DFT results

Ag (Cmcm)
functional: GGA-PBEsol
remark: doubtful: it includes the strain energy of another functional's geometry
energy relative to fcc: 120.1 meV per atom

bcc aluminum
functional: GGA-PBEsol
remark: doubtful
energy relative to fcc: 108.4 meV per atom

Ni (Im-3m)
functional: DFT-LDA
remark: doubtful: it includes the strain energy of another functional's geometry
energy relative to fcc: 108.0 meV per atom

Pt (Im-3m)
functional: GGA-PBEsol
remark: doubtful: it includes the strain energy of another functional's geometry
energy relative to fcc: 121.8 meV per atom